Relaxed structures from a DFT study of Si on Hf's site next to Zr on Hf's site in HfO2 (P21/c)

They can include metastable forms, forms that only their symmetry keeps from distorting, and reference structures, such as a clean host or a free molecule. Many lattices were held, and may come from another functional. Learned potentials proposed many of the starting structures, and made any amorphous part.

A supercell with the defect (30 Hf, 64 O, 1 Si and 1 Zr atoms, charge -1, net moment 1 μB), relaxed in r2SCAN:
96
Lattice="1.7293 0 -10.4475 9.3624 0 5.2101 -5.1136 -10.3633 0.0068" pbc="T T T"
O -1.331 -8.644 -9.629
Hf -2.536 -10.202 -8.923
O -0.76 -6.015 -8.667
O 4.356 -0.854 -8.66
O 1.057 -9.051 -7.95
O 1.111 -3.932 -7.826
O 1.533 -6.557 -7.728
O 1.645 -1.206 -7.592
O 3.435 -4.268 -7.052
O -1.722 -9.46 -7.025
Hf 0.008 -5.36 -6.753
Hf 5.066 -5.416 -6.774
Hf 5.067 -0.21 -6.765
Hf 2.167 -2.802 -6.355
Hf 7.224 -2.829 -6.374
Hf 2.181 -7.994 -6.315
O -1.199 -6.899 -6.033
O 3.894 -6.9 -6.03
O 3.937 -1.736 -6.046
O 8.971 -1.706 -5.921
O 5.751 -3.933 -5.353
O 0.611 -9.099 -5.329
O 5.702 -9.057 -5.33
O 0.602 -3.912 -5.295
O 1.118 -6.423 -5.112
O 6.219 -6.43 -5.115
O 1.097 -1.261 -5.091
O 6.225 -1.245 -5.127
O 2.929 -8.65 -4.417
O -2.182 -8.627 -4.407
O 2.937 -3.459 -4.437
O 7.98 -3.349 -4.387
Si 9.2 -2.213 -4.316
Hf 4.645 -2.371 -4.156
Hf 4.653 -7.552 -4.138
Hf -0.463 -7.532 -4.147
Hf -0.453 -2.382 -4.128
Hf -3.355 -10.149 -3.698
Hf 1.719 -10.123 -3.702
Hf 6.864 -4.979 -3.688
Hf 1.754 -4.941 -3.69
O 8.586 -0.921 -3.456
O -1.635 -6.038 -3.421
O 3.476 -6.044 -3.422
O 3.491 -0.853 -3.441
O 0.181 -9.021 -2.725
O 5.286 -9.008 -2.727
O 0.172 -3.847 -2.718
O 5.299 -3.843 -2.738
O 0.682 -6.519 -2.497
O 5.802 -6.496 -2.513
O 0.687 -1.35 -2.545
O 5.792 -1.331 -2.513
O -2.617 -9.505 -1.798
O 2.514 -9.506 -1.842
O 2.505 -4.3 -1.814
O 7.608 -4.317 -1.81
Hf -0.872 -5.408 -1.503
Hf 4.205 -5.386 -1.534
Hf 4.216 -0.23 -1.526
Hf 9.383 -0.235 -1.529
Hf 1.326 -8.006 -1.088
Hf 6.452 -7.986 -1.101
Hf 6.442 -2.804 -1.095
Hf 1.271 -2.801 -1.045
O -2.072 -6.912 -0.804
O 3.046 -6.912 -0.815
O 3.072 -1.748 -0.831
O 8.155 -1.711 -0.811
O -0.162 -4.03 -0.154
O -0.245 -9.126 -0.11
O 4.882 -9.117 -0.118
O 4.874 -3.929 -0.125
O 0.368 -1.154 -0.008
O 0.246 -6.498 0.125
O 5.354 -6.436 0.103
O 5.372 -1.259 0.103
O 2.096 -8.687 0.787
O 2.084 -3.457 0.809
O 7.173 -3.462 0.798
Hf -1.333 -7.57 1.095
Hf 3.787 -7.547 1.079
Hf 3.779 -2.373 1.06
Hf 0.898 -10.156 1.532
Hf 6.011 -4.97 1.513
Hf 0.839 -4.922 1.522
O 2.594 -6.07 1.797
O 7.691 -0.925 1.854
O 4.442 -9.029 2.495
O 4.436 -3.856 2.475
O 4.93 -6.522 2.713
O 4.924 -1.349 2.71
O 1.634 -9.494 3.42
O 6.743 -4.301 3.436
Zr 8.52 -0.208 3.703
Hf 5.578 -7.993 4.147

A supercell with the defect (30 Hf, 64 O, 1 Si and 1 Zr atoms, charge -1, net moment 1 μB), relaxed in HSE06:
96
Lattice="1.7293 0 -10.4475 9.3624 0 5.2101 -5.1136 -10.3633 0.0068" pbc="T T T"
O -1.322 -8.661 -9.646
Hf -2.534 -10.205 -8.924
O -0.77 -6.03 -8.649
O 4.344 -0.871 -8.644
O 1.068 -9.056 -7.958
O 1.126 -3.946 -7.819
O 1.52 -6.561 -7.719
O 1.637 -1.202 -7.584
O 3.452 -4.248 -7.072
O -1.713 -9.445 -7.042
Hf 0.007 -5.359 -6.752
Hf 5.062 -5.416 -6.773
Hf 5.062 -0.21 -6.765
Hf 2.172 -2.804 -6.355
Hf 7.228 -2.829 -6.376
Hf 2.187 -7.997 -6.316
O -1.21 -6.885 -6.015
O 3.882 -6.881 -6.012
O 3.926 -1.719 -6.028
O 8.961 -1.689 -5.911
O 5.763 -3.932 -5.361
O 0.622 -9.096 -5.337
O 5.709 -9.053 -5.339
O 0.612 -3.908 -5.298
O 1.106 -6.422 -5.104
O 6.208 -6.431 -5.105
O 1.086 -1.26 -5.085
O 6.213 -1.245 -5.119
O 2.949 -3.476 -4.455
O 2.937 -8.664 -4.434
O -2.171 -8.644 -4.424
O 7.986 -3.356 -4.4
Si 9.19 -2.208 -4.318
Hf 4.641 -2.37 -4.156
Hf 4.649 -7.553 -4.138
Hf -0.468 -7.53 -4.147
Hf -0.456 -2.381 -4.128
Hf -3.35 -10.149 -3.698
Hf 1.72 -10.119 -3.703
Hf 6.866 -4.98 -3.684
Hf 1.759 -4.939 -3.689
O -1.645 -6.054 -3.404
O 3.465 -6.06 -3.403
O 3.481 -0.87 -3.424
O 8.573 -0.931 -3.444
O 0.191 -9.021 -2.732
O 5.296 -9.009 -2.735
O 0.182 -3.848 -2.723
O 5.309 -3.844 -2.745
O 0.672 -6.518 -2.488
O 5.792 -6.493 -2.505
O 0.677 -1.347 -2.542
O 5.782 -1.328 -2.504
O 2.523 -9.491 -1.858
O -2.607 -9.49 -1.814
O 2.516 -4.284 -1.831
O 7.617 -4.303 -1.824
Hf -0.874 -5.409 -1.501
Hf 4.2 -5.387 -1.533
Hf 4.212 -0.231 -1.524
Hf 9.381 -0.234 -1.528
Hf 1.329 -8.007 -1.086
Hf 6.458 -7.987 -1.101
Hf 6.446 -2.804 -1.093
Hf 1.275 -2.8 -1.044
O -2.083 -6.896 -0.784
O 3.035 -6.896 -0.795
O 3.065 -1.733 -0.814
O 8.146 -1.695 -0.794
O -0.144 -4.037 -0.161
O -0.233 -9.126 -0.118
O 4.893 -9.116 -0.125
O 4.885 -3.928 -0.132
O 0.36 -1.148 -0.013
O 0.235 -6.503 0.134
O 5.343 -6.438 0.113
O 5.363 -1.262 0.113
O 2.107 -8.702 0.771
O 2.094 -3.47 0.792
O 7.182 -3.476 0.783
Hf -1.337 -7.571 1.096
Hf 3.783 -7.546 1.08
Hf 3.775 -2.373 1.061
Hf 0.905 -10.156 1.533
Hf 6.016 -4.969 1.514
Hf 0.846 -4.922 1.522
O 2.586 -6.086 1.815
O 7.683 -0.94 1.873
O 4.451 -9.034 2.489
O 4.45 -3.857 2.468
O 4.919 -6.522 2.722
O 4.912 -1.348 2.719
O 1.648 -9.477 3.404
O 6.752 -4.288 3.423
Zr 8.523 -0.205 3.7
Hf 5.583 -7.994 4.149

A supercell with the defect (30 Hf, 64 O, 1 Si and 1 Zr atoms, charge -1, net moment 1 μB), relaxed in PBEsol:
96
Lattice="1.7293 0 -10.4475 9.3624 0 5.2101 -5.1136 -10.3633 0.0068" pbc="T T T"
O -1.33 -8.646 -9.632
Hf -2.542 -10.196 -8.924
O -0.762 -6.017 -8.664
O 4.35 -0.854 -8.66
O 1.057 -9.047 -7.95
O 1.102 -3.917 -7.836
O 1.533 -6.552 -7.731
O 1.645 -1.211 -7.596
O 3.43 -4.269 -7.054
O -1.722 -9.462 -7.027
Hf 0.01 -5.364 -6.753
Hf 5.067 -5.419 -6.775
Hf 5.069 -0.215 -6.766
Hf 2.165 -2.805 -6.352
Hf 7.227 -2.83 -6.37
Hf 2.179 -7.999 -6.317
O -1.2 -6.899 -6.032
O 3.892 -6.899 -6.029
O 3.934 -1.737 -6.046
O 8.974 -1.709 -5.936
O 0.613 -9.101 -5.33
O 5.703 -9.063 -5.33
O 0.603 -3.913 -5.295
O 5.751 -3.934 -5.35
O 1.118 -6.422 -5.115
O 6.219 -6.429 -5.118
O 1.096 -1.26 -5.091
O 6.225 -1.246 -5.13
O -2.18 -8.628 -4.409
O 2.932 -8.649 -4.421
O 2.939 -3.458 -4.437
O 7.989 -3.356 -4.395
Si 9.25 -2.228 -4.32
Hf 4.648 -2.366 -4.155
Hf -0.46 -7.529 -4.147
Hf 4.656 -7.546 -4.138
Hf -0.453 -2.375 -4.127
Hf -3.359 -10.142 -3.698
Hf 1.726 -10.126 -3.706
Hf 6.864 -4.971 -3.691
Hf 1.752 -4.937 -3.69
O 8.597 -0.924 -3.458
O -1.637 -6.038 -3.42
O 3.473 -6.043 -3.422
O 3.487 -0.855 -3.438
O 0.185 -9.023 -2.726
O 5.287 -9.007 -2.726
O 0.173 -3.845 -2.714
O 5.299 -3.842 -2.736
O 0.681 -6.52 -2.5
O 5.8 -6.497 -2.516
O 0.684 -1.348 -2.54
O 5.792 -1.333 -2.516
O -2.614 -9.503 -1.8
O 2.518 -9.508 -1.845
O 2.505 -4.3 -1.814
O 7.61 -4.317 -1.812
Hf -0.872 -5.411 -1.504
Hf 4.207 -5.391 -1.534
Hf 4.218 -0.235 -1.527
Hf 9.385 -0.241 -1.531
Hf 1.324 -8.012 -1.092
Hf 6.45 -7.99 -1.102
Hf 6.44 -2.809 -1.096
Hf 1.266 -2.806 -1.046
O -2.077 -6.911 -0.803
O 3.044 -6.912 -0.815
O 3.061 -1.743 -0.827
O 8.154 -1.712 -0.809
O -0.244 -9.124 -0.111
O 4.882 -9.118 -0.116
O -0.18 -4.018 -0.146
O 4.874 -3.928 -0.123
O 0.336 -1.171 0.007
O 0.244 -6.491 0.12
O 5.353 -6.434 0.1
O 5.368 -1.258 0.099
O 2.096 -8.683 0.784
O 2.083 -3.459 0.805
O 7.174 -3.46 0.797
Hf -1.333 -7.564 1.093
Hf 3.788 -7.542 1.079
Hf 3.778 -2.367 1.061
Hf 0.895 -10.149 1.53
Hf 6.007 -4.964 1.513
Hf 0.836 -4.918 1.522
O 2.59 -6.069 1.797
O 7.691 -0.919 1.851
O 4.44 -9.028 2.497
O 4.433 -3.854 2.476
O 4.928 -6.522 2.71
O 4.922 -1.347 2.706
O 1.638 -9.492 3.417
O 6.743 -4.303 3.431
Zr 8.518 -0.214 3.702
Hf 5.573 -7.999 4.145

A supercell with the defect (30 Hf, 64 O, 1 Si and 1 Zr atoms, charge -1, net moment 1 μB), relaxed in RPBE:
96
Lattice="1.7293 0 -10.4475 9.3624 0 5.2101 -5.1136 -10.3633 0.0068" pbc="T T T"
O -1.353 -8.611 -9.598
Hf -2.542 -10.2 -8.925
O -0.738 -5.986 -8.7
O 4.376 -0.819 -8.695
O 1.044 -9.039 -7.942
O 1.072 -3.891 -7.847
O 1.549 -6.548 -7.739
O 1.653 -1.224 -7.614
O -1.743 -9.493 -6.992
O 3.394 -4.309 -7.015
Hf 0.009 -5.359 -6.756
Hf 5.067 -5.414 -6.78
Hf 5.072 -0.213 -6.766
Hf 2.158 -2.8 -6.354
Hf 7.23 -2.827 -6.365
Hf 2.177 -7.993 -6.315
O -1.176 -6.93 -6.067
O 3.917 -6.935 -6.065
O 3.957 -1.772 -6.082
O 0.601 -9.107 -5.322
O 5.689 -9.07 -5.325
O 0.587 -3.92 -5.291
O 5.741 -3.935 -5.341
O 1.135 -6.421 -5.123
O 6.234 -6.425 -5.13
O 1.11 -1.26 -5.099
O 6.242 -1.245 -5.139
O -2.205 -8.592 -4.374
O 2.913 -8.62 -4.388
O 2.913 -3.425 -4.401
O 7.993 -3.341 -4.367
Si 9.276 -2.241 -4.325
Hf 4.646 -2.372 -4.158
Hf -0.458 -7.535 -4.148
Hf 4.658 -7.549 -4.14
Hf -0.454 -2.378 -4.128
Hf -3.364 -10.144 -3.697
Hf 1.732 -10.136 -3.706
Hf 6.868 -4.974 -3.695
Hf 1.749 -4.942 -3.689
O -1.612 -6.004 -3.455
O 3.496 -6.01 -3.459
O 8.628 -0.907 -3.497
O 3.509 -0.82 -3.475
O 0.173 -9.023 -2.72
O 5.272 -9.006 -2.72
O 0.156 -3.841 -2.706
O 5.284 -3.839 -2.731
O 0.695 -6.524 -2.509
O 5.816 -6.503 -2.526
O 0.697 -1.349 -2.543
O 5.807 -1.337 -2.526
O -2.637 -9.534 -1.769
O 2.5 -9.539 -1.817
O 2.479 -4.335 -1.779
O 7.586 -4.349 -1.781
Hf -0.872 -5.402 -1.504
Hf 4.209 -5.386 -1.538
Hf 4.218 -0.23 -1.531
Hf 9.388 -0.243 -1.539
Hf 1.324 -8.008 -1.094
Hf 6.447 -7.985 -1.101
Hf 6.437 -2.805 -1.097
Hf 1.259 -2.801 -1.042
O 3.068 -6.946 -0.853
O 3.08 -1.775 -0.863
O -2.054 -6.943 -0.84
O 8.172 -1.741 -0.84
O -0.261 -9.124 -0.105
O 4.866 -9.122 -0.111
O -0.219 -3.997 -0.131
O 4.857 -3.931 -0.117
O 0.343 -1.171 0.009
O 0.259 -6.478 0.11
O 5.368 -6.43 0.09
O 5.381 -1.252 0.09
O 2.074 -8.655 0.814
O 2.057 -3.427 0.84
O 7.15 -3.428 0.828
Hf -1.331 -7.567 1.088
Hf 3.788 -7.544 1.075
Hf 3.779 -2.371 1.058
Hf 0.892 -10.153 1.532
Hf 6.005 -4.968 1.513
Hf 0.821 -4.915 1.522
O 2.608 -6.035 1.762
O 7.711 -0.89 1.823
O 4.421 -9.024 2.503
O 4.415 -3.852 2.484
O 4.943 -6.525 2.7
O 4.939 -1.352 2.698
O 1.613 -9.53 3.454
O 6.721 -4.333 3.459
Zr 8.514 -0.212 3.705
Hf 5.57 -7.993 4.143
O 7.274 -1.746 4.491
